DFT results

Si_Zn with added H near the a-Al2O3/a-InGaZn4O7 interface, a-InGaZn4O7 side of interface 1, d = 2.6 Å
functional: HSE06
remark: one site in one model; a metastable level; the glass itself may hold the carrier; this method missed its lab check
trap energy ET − EV for the +2/+1 transition, with respect to the a-InGaZn4O7 valence band: 1.90 eV

interstitial-type H defect near the boundary of non-crystalline HfO2 on non-crystalline InGaZn4O7, within amorphous InGaZn4O7, 6.4 Å off interface 2, attached to 1 O in charge state q = +1, to 1 Ga in charge state q = -1
functional: TASK
remark: one site in one model; one charge is only metastable; the glass itself may hold the carrier; the same calculation in HSE06 missed its lab check
trap energy ET − EV for the +1/-1 transition, with respect to the a-InGaZn4O7 valence band: 2.78 eV